Simulation summary

| Formula | Space group | Functional | Result |
|---|---|---|---|
| K4GeBr6 | P4/mnc | r2SCAN+rVV10 | electron effective mass in the ab plane 4.4 mₑ; electron mass parallel to the c-axis 2.2 mₑ |
| Sr17Ge6N14 | P-1 | r2SCAN | electron m* at 11° relative to the a–b plane normal 0.19 mₑ; electron effective mass along an axis tilted 19 degrees from [110] 0.22 mₑ; me* at 11° from a 0.24 mₑ |
| PaNd2Rb2Se6 | C2/m | r2SCAN+rVV10 | CB effective mass me* at 8° from the a* direction 1.3 mₑ; conduction-band effective mass along b 1.5 mₑ; conduction-band effective mass at 8° from the c axis 2.0 mₑ |
| GaBiCaB2O7 | Cmm2 | r2SCAN | electron mass parallel to the c-axis 0.79 mₑ; electron effective mass along a 0.82 mₑ; conduction-band effective mass along b 1.6 mₑ |
| Cd3Cu2Cl8 | C2/m | r2SCAN+rVV10 | conduction-band effective mass along b 0.33 mₑ; electron mass parallel to the c-axis 0.33 mₑ; electron effective mass m* parallel to the reciprocal axis a* 0.41 mₑ |
| FeAsP | P21/c | r2SCAN | electron m* at 9° relative to the a–b plane normal 0.99 mₑ; me* at 9° from a 1.1 mₑ; conduction-band effective mass along b 3.0 mₑ |
| K3B6O10Br | R3m | r2SCAN | electron effective mass in the ab plane 0.53 mₑ; electron mass parallel to the c-axis 0.49 mₑ |
| HgPbNa2Cl6 | R3 | r2SCAN+rVV10 | electron effective mass in the ab plane 1.3 mₑ; electron mass parallel to the c-axis 1.1 mₑ |
| AgSbO3 (silver metaantimonate) | C2/m | r2SCAN | conduction-band effective mass along b 0.27 mₑ; electron effective mass along an axis tilted 2 degrees from [10−1] 0.29 mₑ; electron effective mass along an axis tilted 11 degrees from [101] 0.32 mₑ |
| Sr3Th2PuN6 | C2/m | r2SCAN | electron effective mass along a 1.1 mₑ; conduction-band effective mass along b 2.1 mₑ; effective electron mass along c* 3.3 mₑ |
| UAgF6 | R-3 | r2SCAN+U | electron effective mass in the ab plane 7.6 mₑ; electron mass parallel to the c-axis 5.6 mₑ |
| CoNa2Cl2F2 | C2/m | r2SCAN+U | conduction-band effective mass along b 8.6 mₑ |
| FeAl2S4 | I-4 | r2SCAN | electron effective mass in the ab plane 12 mₑ; electron mass parallel to the c-axis 4.1 mₑ |
| NpYLiS4 | Imma | r2SCAN+rVV10 | conduction-band effective mass along b 4.7 mₑ; electron mass parallel to the c-axis 12 mₑ; electron effective mass along a 25 mₑ |
| C7H6ClN3 | P21/c | r2SCAN+rVV10 | me* at 4° from a 1.9 mₑ; conduction-band effective mass along b 2.5 mₑ; electron m* at 4° relative to the a–b plane normal 7.3 mₑ |
| La3BiO4Cl4 | Amm2 | r2SCAN | electron effective mass along a 1.3 mₑ; conduction-band effective mass along b 1.5 mₑ; electron mass parallel to the c-axis 4.8 mₑ |
| K3PrNd2S6 | C2/m | r2SCAN+rVV10 | conduction-band effective mass along b 0.51 mₑ; electron effective mass along a 0.51 mₑ; effective electron mass along c* 0.72 mₑ |
| Ca2Sn | Pnma | r2SCAN | conduction-band effective mass along b 0.14 mₑ; electron mass parallel to the c-axis 0.62 mₑ; electron effective mass along a 0.66 mₑ |
| C10H13NO6 | P1 | r2SCAN+rVV10 | me* at 4° from a 3.8 mₑ; electron effective mass at 5° from the normal to the ac plane 28 mₑ |
| CsGdSe4 | P4/nbm | r2SCAN+rVV10 | electron effective mass in the ab plane 0.38 mₑ; electron mass parallel to the c-axis 2.9 mₑ |
| C11H14N4O7 | P-1 | r2SCAN+rVV10 | me* at 9° from a 7.2 mₑ; electron effective mass at 19° from the normal to the ac plane 26 mₑ |
| SrPr2Se4 | I-42d | r2SCAN+rVV10 | electron effective mass in the ab plane 0.74 mₑ; electron mass parallel to the c-axis 0.44 mₑ |
| Ti3SBr7 | P3m1 | r2SCAN+U+rVV10 | electron effective mass in the ab plane 1.9 mₑ; electron mass parallel to the c-axis 22 mₑ |
| BeAgTlF4 | P21/m | r2SCAN | conduction-band effective mass at 16° from the c axis 0.63 mₑ; CB effective mass me* at 16° from the a* direction 1.8 mₑ; conduction-band effective mass along b 3.4 mₑ |